Computed values

Calculations on amorphous zinc indium tin oxide (In/(Zn+In+Sn) = 0.25, Sn/(Zn+In+Sn) = 0.1) with r²SCAN+rVV10 (remark: a learned potential made the glass) yield a mean Born effective charge (BEC) on indium atoms of 3.22 e, a mean Born effective charge (BEC) on oxygen atoms of -2.10 e, a mean Born effective charge (BEC) on tin atoms of 3.91 e and a mean Born effective charge (BEC) on zinc atoms of 2.12 e.
Calculations on amorphous Si68Al26B6 oxynitride with 45% N with r²SCAN+rVV10 (remark: a learned potential made the glass) yield a mean Born effective charge (BEC) on aluminum atoms of 2.75 e, a mean Born effective charge (BEC) on boron atoms of 2.00 e, a mean Born effective charge (BEC) on nitrogen atoms of -2.19 e, a mean Born effective charge (BEC) on oxygen atoms of -1.86 e and a mean Born effective charge (BEC) on silicon atoms of 3.19 e.
Calculations on amorphous Ta0.8Hf0.2Ox with r²SCAN+rVV10 (remark: a learned potential made the glass) yield a mean Born effective charge (BEC) on hafnium atoms of 5.45 e, a mean Born effective charge (BEC) on oxygen atoms of -2.46 e and a mean Born effective charge (BEC) on tantalum atoms of 6.03 e.
Calculations on amorphous Hf-Zr-O (cation ratio Hf:Zr = 95:5) with r²SCAN+rVV10 (remark: a learned potential made the glass) yield a mean Born effective charge (BEC) on hafnium atoms of 5.00 e, a mean Born effective charge (BEC) on oxygen atoms of -2.50 e and a mean Born effective charge (BEC) on zirconium atoms of 5.08 e.
With r²SCAN+rVV10, we obtain for amorphous Al0.79Ti0.21Ox (remark: a learned potential made the glass) a mean Born effective charge (BEC) on aluminum atoms of 2.94 e, a mean Born effective charge (BEC) on oxygen atoms of -2.00 e and a mean Born effective charge (BEC) on titanium atoms of 4.23 e.
Calculations on amorphous Zr0.57Al0.33Hf0.1Ox with r²SCAN+rVV10 (remark: a learned potential made the glass) yield a mean Born effective charge (BEC) on aluminum atoms of 3.03 e, a mean Born effective charge (BEC) on hafnium atoms of 4.98 e, a mean Born effective charge (BEC) on oxygen atoms of -2.35 e and a mean Born effective charge (BEC) on zirconium atoms of 4.96 e.
Calculations on amorphous AlLuOx (Al:Lu = 62:38) with r²SCAN+rVV10 (remark: a learned potential made the glass) yield a mean Born effective charge (BEC) on aluminum atoms of 2.73 e, a mean Born effective charge (BEC) on lutetium atoms of 3.50 e and a mean Born effective charge (BEC) on oxygen atoms of -2.01 e.
With r²SCAN+rVV10, we obtain for amorphous Si0.6La0.21B0.19Ox (remark: a learned potential made the glass) a mean Born effective charge (BEC) on boron atoms of 2.29 e, a mean Born effective charge (BEC) on lanthanum atoms of 3.84 e, a mean Born effective charge (BEC) on oxygen atoms of -1.77 e and a mean Born effective charge (BEC) on silicon atoms of 3.25 e.
Calculations on amorphous BCH (atomic ratio B:C:H = 25:48:27, density 2.213 g/cm³) with r²SCAN+rVV10 (remark: a learned potential made the glass; the glass is under strong stress) yield a mean Born effective charge (BEC) on boron atoms of 1.13 e, a mean Born effective charge (BEC) on carbon atoms of -0.58 e and a mean Born effective charge (BEC) on hydrogen atoms of -0.02 e.
With r²SCAN+rVV10, we obtain for amorphous As0.31Se0.31Ge0.26Ga0.12 (remark: a learned potential made the glass) a mean Born effective charge (BEC) on arsenic atoms of -0.44 e, a mean Born effective charge (BEC) on gallium atoms of 2.42 e, a mean Born effective charge (BEC) on germanium atoms of 1.73 e and a mean Born effective charge (BEC) on selenium atoms of -1.92 e.
With r²SCAN+rVV10, we obtain for amorphous silicon aluminum oxynitride (Si0.89Al0.11O0.993N0.635) (remark: a learned potential made the glass) a mean Born effective charge (BEC) on aluminum atoms of 2.76 e, a mean Born effective charge (BEC) on nitrogen atoms of -2.16 e, a mean Born effective charge (BEC) on oxygen atoms of -1.82 e and a mean Born effective charge (BEC) on silicon atoms of 3.23 e.
Calculations on amorphous Ta0.37La0.36Hf0.27Ox with r²SCAN+rVV10 (remark: a learned potential made the glass) yield a mean Born effective charge (BEC) on hafnium atoms of 4.96 e, a mean Born effective charge (BEC) on lanthanum atoms of 4.31 e, a mean Born effective charge (BEC) on oxygen atoms of -2.49 e and a mean Born effective charge (BEC) on tantalum atoms of 5.70 e.
With r²SCAN+rVV10, we obtain for amorphous Se0.7Ge0.19In0.11 (remark: a learned potential made the glass) a mean Born effective charge (BEC) on germanium atoms of 2.46 e, a mean Born effective charge (BEC) on indium atoms of 2.80 e and a mean Born effective charge (BEC) on selenium atoms of -1.11 e.
With r²SCAN+rVV10, we obtain for amorphous Ba0.34Ti0.07Te0.59Ox (remark: a learned potential made the glass) a mean Born effective charge (BEC) on barium atoms of 2.82 e, a mean Born effective charge (BEC) on oxygen atoms of -1.99 e, a mean Born effective charge (BEC) on tellurium atoms of 3.48 e and a mean Born effective charge (BEC) on titanium atoms of 4.23 e.
Calculations on amorphous germanium-selenium (20 at.% Ge and 80 at.% Se) with r²SCAN+rVV10 (remark: a learned potential made the glass) yield a mean Born effective charge (BEC) on germanium atoms of 2.34 e and a mean Born effective charge (BEC) on selenium atoms of -0.58 e.
Calculations on amorphous Zr0.76Y0.24Ox with r²SCAN+rVV10 (remark: a learned potential made the glass) yield a mean Born effective charge (BEC) on oxygen atoms of -2.55 e, a mean Born effective charge (BEC) on yttrium atoms of 3.94 e and a mean Born effective charge (BEC) on zirconium atoms of 5.05 e.